Computed values

formula	system	functional	remark	result
amorphous In-Ga-Zn oxide (In:Ga:Zn = 1:4:1)	Ga atom (bonded to 4 O; 2.81 Å from the defect) at an O vacancy holding two H (charge +2; as one H on metal and a hydroxyl; the missing O was bonded to 3 Ga; nearest metals Ga at 1.8 Å, Ga at 2.4 Å, Ga at 2.8 Å, Ga at 2.9 Å and Ga at 3.1 Å)	HSE06 on r2SCAN geometries	such values missed their lab check; a learned potential made the glass	⁷¹Ga quadrupole coupling constant (C_Q) 19.4 MHz
Si(100)-(2×1), with one Cl on each dimer atom	etch step (*Ge)2(*SiCl)SiCl + HCl(g) → (*Ge)2SiCl2 + *SiHCl (HCl breaking the Si-Si dimer bond; Ge in place of two of the site's Si neighbours), 1.18 nm² cell	r2SCAN+rVV10	-	ZPE correction to E_ads before reaction 0.02 eV; ZPE(product) − ZPE(separated reactants) 0.07 eV
aluminum antimonide (AlSb)	interstitial Cr atom (Cr_i), best-case growth conditions for incorporation, μ_Cr = -0.13 eV with the elemental standard state as zero	r2SCAN+rVV10 with HSE06 band edges	a lower state may be missing; not checked against measurements	formation energy E_f of the defect with charge +2 for a Fermi level at the top of the valence band 0.86 eV; formation energy E_f of the defect with charge +1 for a Fermi level at the top of the valence band 0.89 eV; formation energy E_f of the defect with charge 0 for a Fermi level at the top of the valence band 2.51 eV; formation energy with the Fermi level at midgap 1.77 eV
one molybdenum adatom on a 1×1 commensurate ruthenium overlayer two atomic layers thick on Ir(111)	-	r2SCAN+rVV10	the program warned about an electronic state; the added element's arrangement is assumed	shortest adatom–Ru bond length at the global-minimum site 2.34 Å; vertical distance above the outermost atom of the clean surface, at the minimum-energy site 1.67 Å; atoms-in-molecules (AIM) charge at the lowest-energy site 0.49 e; size of the adatom's Hirshfeld spin moment at its lowest-energy binding site 0.00 μ_B; energy in the hcp hollow less that in the fcc hollow -0.551 eV